According to transition-state theory on PBEsol with r2SCAN+rVV10's prefactor, a single Ru adatom on the Ta(110) surface whose outermost layer is one-quarter Al (remark: not checked against measurements; the added element's arrangement is assumed) has a rate per path of hopping in the easiest direction (25 °C) of 1.9e-07 s⁻¹, a rate per path of hopping in the easiest direction (100 °C) of 0.0014 s⁻¹, a rate per path of hopping in the easiest direction (250 °C) of 36 s⁻¹ and a rate per path of hopping in the easiest direction (400 °C) of 10000 s⁻¹.

According to transition-state theory on RPBE with r2SCAN+rVV10's prefactor, a lone Ir ad-atom on Cu(111) (remark: the same calculation in r2SCAN+rVV10 missed its lab check on barriers; only a scale, as the barrier is under 3 kT) has a rate per path of hopping in the easiest direction (100 °C) of 1.5e+11 s⁻¹, a rate per path of hopping in the easiest direction (250 °C) of 3e+11 s⁻¹ and a rate per path of hopping in the easiest direction (400 °C) of 4.4e+11 s⁻¹.

At the transition-state theory on r2SCAN+rVV10 with RPBE's prefactor level, a single Ir adatom on Co(0001) under 1.5% of biaxial compression (remark: not checked against measurements; only a scale, as the barrier is under 3 kT) shows a rate per path of hopping in the easiest direction (25 °C) of 4.3e+11 s⁻¹, a rate per path of hopping in the easiest direction (100 °C) of 5.8e+11 s⁻¹, a rate per path of hopping in the easiest direction (250 °C) of 8e+11 s⁻¹ and a rate per path of hopping in the easiest direction (400 °C) of 9.7e+11 s⁻¹.

At the transition-state theory on RPBE with r2SCAN+rVV10's prefactor level, a single Mo adatom on the W(110) surface whose outermost layer is one-quarter Si (remark: not checked against measurements; the added element's arrangement is assumed) shows a rate per path of hopping in the easiest direction (25 °C) of 5.6e-07 s⁻¹, a rate per path of hopping in the easiest direction (100 °C) of 0.0035 s⁻¹, a rate per path of hopping in the easiest direction (250 °C) of 76 s⁻¹ and a rate per path of hopping in the easiest direction (400 °C) of 19000 s⁻¹.

At the transition-state theory on rev-vdW-DF2 with r2SCAN+rVV10's prefactor level, a single rhodium adatom on a bare InAs(110) surface (remark: the same calculation in r2SCAN+rVV10 missed its lab check on barriers; the adatom is metastable, as it's lower once it enters or rearranges the surface; it lies within the top layers, so is no ordinary adatom) shows a rate per path of hopping in the easiest direction (25 °C) of 190 s⁻¹, a rate per path of hopping in the easiest direction (100 °C) of 20000 s⁻¹, a rate per path of hopping in the easiest direction (250 °C) of 3.8e+06 s⁻¹ and a rate per path of hopping in the easiest direction (400 °C) of 7.1e+07 s⁻¹.

According to transition-state theory on r2SCAN+rVV10 with RPBE's prefactor, a lone Pd ad-atom on Ni(111) (remark: this method missed its lab check on barriers; only a scale, as the barrier is under 3 kT) has a rate per path of hopping in the easiest direction (100 °C) of 8e+10 s⁻¹, a rate per path of hopping in the easiest direction (250 °C) of 1.9e+11 s⁻¹ and a rate per path of hopping in the easiest direction (400 °C) of 3e+11 s⁻¹.

According to transition-state theory on r2SCAN+rVV10, a lone Ru ad-atom on Nb(100) (remark: this method missed its lab check on barriers; the program warned about an electronic state) has a rate per path of hopping in the easiest direction (25 °C) of 1.6e-12 s⁻¹, a rate per path of hopping in the easiest direction (100 °C) of 1.3e-07 s⁻¹, a rate per path of hopping in the easiest direction (250 °C) of 0.048 s⁻¹ and a rate per path of hopping in the easiest direction (400 °C) of 60 s⁻¹.

According to transition-state theory on RPBE with PBEsol's prefactor, a lone Cu ad-atom on Mo(100) (remark: the same calculation in r2SCAN+rVV10 missed its lab check on barriers) has a rate per path of hopping in the easiest direction (25 °C) of 780 s⁻¹, a rate per path of hopping in the easiest direction (100 °C) of 70000 s⁻¹, a rate per path of hopping in the easiest direction (250 °C) of 1.2e+07 s⁻¹ and a rate per path of hopping in the easiest direction (400 °C) of 2e+08 s⁻¹.

According to transition-state theory on r2SCAN+rVV10, a single adatom of Co on the Ru(0001) substrate capped with one pseudomorphic Mo layer (remark: not checked against measurements; functionals disagree on its spin; the added element's arrangement is assumed; only a scale, as the barrier is under 3 kT) has a rate per path of hopping in the easiest direction (400 °C) of 3.3e+11 s⁻¹.

At the transition-state theory on RPBE with r2SCAN+rVV10's prefactor level, a single Cu adatom on Ir(111) with a quarter monolayer of C (remark: not checked against measurements; the added element's arrangement is assumed) shows a rate per path of hopping in the easiest direction (25 °C) of 0.54 s⁻¹, a rate per path of hopping in the easiest direction (100 °C) of 210 s⁻¹, a rate per path of hopping in the easiest direction (250 °C) of 180000 s⁻¹ and a rate per path of hopping in the easiest direction (400 °C) of 7.8e+06 s⁻¹.

According to transition-state theory on RPBE with r2SCAN+rVV10's prefactor, a lone S ad-atom on Pt(111) (remark: the same calculation in r2SCAN+rVV10 missed its lab check on barriers) has a rate per path of hopping in the easiest direction (25 °C) of 16 s⁻¹, a rate per path of hopping in the easiest direction (100 °C) of 3600 s⁻¹, a rate per path of hopping in the easiest direction (250 °C) of 1.7e+06 s⁻¹ and a rate per path of hopping in the easiest direction (400 °C) of 5e+07 s⁻¹.

According to transition-state theory on RPBE with r2SCAN+rVV10's prefactor, a lone Mo ad-atom on Ag(111) (remark: the same calculation in r2SCAN+rVV10 missed its lab check on barriers; only a scale, as the barrier is under 3 kT) has a rate per path of hopping in the easiest direction (25 °C) of 4e+11 s⁻¹, a rate per path of hopping in the easiest direction (100 °C) of 5e+11 s⁻¹, a rate per path of hopping in the easiest direction (250 °C) of 6.3e+11 s⁻¹ and a rate per path of hopping in the easiest direction (400 °C) of 7.2e+11 s⁻¹.

According to transition-state theory on PBEsol with r2SCAN+rVV10's prefactor, an isolated silicon atom adsorbed on the graphene basal plane (remark: the same calculation in r2SCAN+rVV10 missed its lab check on barriers; only a scale, as the barrier is under 3 kT) has a rate per path of hopping in the easiest direction (25 °C) of 4.5e+11 s⁻¹, a rate per path of hopping in the easiest direction (100 °C) of 7.5e+11 s⁻¹, a rate per path of hopping in the easiest direction (250 °C) of 1.4e+12 s⁻¹ and a rate per path of hopping in the easiest direction (400 °C) of 1.9e+12 s⁻¹.

At the transition-state theory on r2SCAN+rVV10 level, a single Al adatom on Al(111) with Zn in a quarter of its top layer (remark: not checked against measurements; the added element's arrangement is assumed) shows a rate per path of hopping in the easiest direction (25 °C) of 2.3e+10 s⁻¹ and a rate per path of hopping in the easiest direction (100 °C) of 6.4e+10 s⁻¹.

At the transition-state theory on r2SCAN+rVV10 level, a single Cu adatom on bare wurtzite ZnO(10-10) (remark: this method missed its lab check on barriers; a lower route may have been missed) shows a rate per path of hopping in the easiest direction (25 °C) of 1.4e+06 s⁻¹, a rate per path of hopping in the easiest direction (100 °C) of 2.7e+07 s⁻¹, a rate per path of hopping in the easiest direction (250 °C) of 7.9e+08 s⁻¹ and a rate per path of hopping in the easiest direction (400 °C) of 5.1e+09 s⁻¹.

At the transition-state theory on rev-vdW-DF2 with r2SCAN+rVV10's prefactor level, a single aluminum adatom on a bare TiN(100) surface (remark: the same calculation in r2SCAN+rVV10 missed its lab check on barriers) shows a rate per path of hopping in the easiest direction (25 °C) of 1700 s⁻¹, a rate per path of hopping in the easiest direction (100 °C) of 130000 s⁻¹, a rate per path of hopping in the easiest direction (250 °C) of 1.8e+07 s⁻¹ and a rate per path of hopping in the easiest direction (400 °C) of 2.8e+08 s⁻¹.

At the transition-state theory on r2SCAN+rVV10 with PBEsol's prefactor level, Cu/Rh(111) (single adatom, 1.5% biaxial compression) (remark: not checked against measurements; the slab's magnetism may be an artefact) shows a rate per path of hopping in the easiest direction (25 °C) of 2.2e+10 s⁻¹ and a rate per path of hopping in the easiest direction (100 °C) of 5.4e+10 s⁻¹.

According to transition-state theory on HSE06//r2SCAN+rVV10 with r2SCAN+rVV10's prefactor, atomic Mn on a single HfS2 sheet (1T polytype, isolated adatom) (remark: the same calculation in r2SCAN+rVV10 missed its lab check on barriers; the program warned about an electronic state; may depend on the cell and k-mesh) has a rate per path of hopping in the easiest direction (25 °C) of 8200 s⁻¹, a rate per path of hopping in the easiest direction (100 °C) of 460000 s⁻¹, a rate per path of hopping in the easiest direction (250 °C) of 4.6e+07 s⁻¹ and a rate per path of hopping in the easiest direction (400 °C) of 5.8e+08 s⁻¹.

At the transition-state theory on rev-vdW-DF2 level, Au/β-Mo2N(001) (single adatom, clean surface) (remark: the same calculation in r2SCAN+rVV10 missed its lab check on barriers) shows a rate per path of hopping in the easiest direction (25 °C) of 0.00053 s⁻¹, a rate per path of hopping in the easiest direction (100 °C) of 0.78 s⁻¹, a rate per path of hopping in the easiest direction (250 °C) of 3200 s⁻¹ and a rate per path of hopping in the easiest direction (400 °C) of 320000 s⁻¹.

At the transition-state theory on PBEsol with r2SCAN+rVV10's prefactor level, a single H adatom on monolayer MoS2 (remark: the same calculation in r2SCAN+rVV10 missed its lab check on barriers) shows a rate per path of hopping in the easiest direction (25 °C) of 7.3e+10 s⁻¹, a rate per path of hopping in the easiest direction (100 °C) of 2.1e+11 s⁻¹, a rate per path of hopping in the easiest direction (250 °C) of 7.7e+11 s⁻¹ and a rate per path of hopping in the easiest direction (400 °C) of 1.6e+12 s⁻¹.